Simulation summary

r2SCAN+U gives VTi2Ba3O9 (C2/m) a slope of ln(magnetic moment) vs. ln(volume) of 0.88 and a K of 155 GPa.
r2SCAN+U gives Fe2MgBiO6 (R3) a slope of ln(magnetic moment) vs. ln(volume) of 0.16 and a K of 158 GPa.
r2SCAN+U predicts that Co3La2SrO9 (C2/c) has a slope of ln(magnetic moment) vs. ln(volume) of 0.31 and a K of 155 GPa.
r²SCAN gives RhYBa2O6 (Fm-3m) a slope of ln(magnetic moment) vs. ln(volume) of 0.08 and a K of 147 GPa.
r2SCAN+rVV10 gives Ba3P (Cmcm) a slope of ln(magnetic moment) vs. ln(volume) of -0.13 and a K of 15.6 GPa.
r²SCAN gives Tl2Ba2CuO6 (I4/mmm) a slope of ln(magnetic moment) vs. ln(volume) of 1.70 and a K of 81.8 GPa.
r²SCAN predicts that Sr5InGe2 (I4/mcm) has a slope of ln(magnetic moment) vs. ln(volume) of 0.07 and a K of 29.3 GPa.
r²SCAN predicts that Eu3LiO4 (Pnma) has a slope of ln(magnetic moment) vs. ln(volume) of 0.00 and a K of 99.3 GPa.
r²SCAN gives AlFeV (I4mm) a slope of ln(magnetic moment) vs. ln(volume) of 4.20 and a K of 123 GPa.
r²SCAN gives FeEr3Si3 (C2/m) (remark: 4f moments left out) a slope of ln(magnetic moment) vs. ln(volume) of 1.14 and a K of 98.5 GPa.
r²SCAN predicts that GaCuAg2S4 (I-4) has a slope of ln(magnetic moment) vs. ln(volume) of 10.3 and a K of 72.2 GPa.
r²SCAN predicts that ZnCo5Ta2B2 (P4/mbm) has a slope of ln(magnetic moment) vs. ln(volume) of 3.03 and a K of 229 GPa.
r²SCAN gives EuPdGe (P21/c) a slope of ln(magnetic moment) vs. ln(volume) of 0.05 and a K of 53.7 GPa.
r2SCAN+rVV10 gives gadolinium tritelluride (GdTe3) (Cmcm) a slope of ln(magnetic moment) vs. ln(volume) of 0.01 and a K of 39.4 GPa.
r²SCAN gives Ag2NiMg3 (P4/mmm) a slope of ln(magnetic moment) vs. ln(volume) of 4.31 and a K of 76.7 GPa.
r²SCAN gives Ir4Co5 (I4/mmm) a slope of ln(magnetic moment) vs. ln(volume) of 1.34 and a K of 268 GPa.
r²SCAN predicts that Ru2CuO6 (P4_2/mnm) has a slope of ln(magnetic moment) vs. ln(volume) of 1.31 and a K of 195 GPa.
r²SCAN predicts that La2MnPd4Ge3 (P-4m2) has a slope of ln(magnetic moment) vs. ln(volume) of 0.32 and a K of 111 GPa.
r²SCAN gives TiSc5C4 (C2/m) a slope of ln(magnetic moment) vs. ln(volume) of 0.38 and a K of 116 GPa.
r²SCAN predicts that RuMn3Y2Si4 (P-4m2) has a slope of ln(magnetic moment) vs. ln(volume) of 0.90 and a K of 116 GPa.
r²SCAN gives EuNiGe2 (Cmcm) a slope of ln(magnetic moment) vs. ln(volume) of 0.06 and a K of 86.5 GPa.
r²SCAN predicts that Mn2WB (Cmcm) has a slope of ln(magnetic moment) vs. ln(volume) of 2.28 and a K of 252 GPa.
r²SCAN predicts that HfTi2Pd2 (I4/mmm) has a slope of ln(magnetic moment) vs. ln(volume) of 8.21 and a K of 148 GPa.
r²SCAN gives Mn3CrTa4 (P4/mmm) a slope of ln(magnetic moment) vs. ln(volume) of 4.85 and a K of 235 GPa.
r²SCAN predicts that Mn3Cr3B4 (Amm2) has a slope of ln(magnetic moment) vs. ln(volume) of 2.42 and a K of 229 GPa.
r²SCAN predicts that V2LaSi2C (P4/mmm) has a slope of ln(magnetic moment) vs. ln(volume) of 2.62 and a K of 143 GPa.
r²SCAN gives Cu2CeGe2 (I4/mmm) a slope of ln(magnetic moment) vs. ln(volume) of 0.78 and a K of 101 GPa.
r²SCAN gives Ti3Ge (Pm-3n) a slope of ln(magnetic moment) vs. ln(volume) of 1.51 and a K of 129 GPa.
r²SCAN gives Sc3MgN (Pm) a slope of ln(magnetic moment) vs. ln(volume) of -0.09 and a K of 72.1 GPa.
r²SCAN predicts that NiCoMn6 (P4/mmm) has a slope of ln(magnetic moment) vs. ln(volume) of 0.74 and a K of 115 GPa.
r²SCAN gives MnCrW (Imma) a slope of ln(magnetic moment) vs. ln(volume) of 3.93 and a K of 231 GPa.
r²SCAN predicts that Sc2ZrAl3 (Imma) has a slope of ln(magnetic moment) vs. ln(volume) of 1.33 and a K of 89.8 GPa.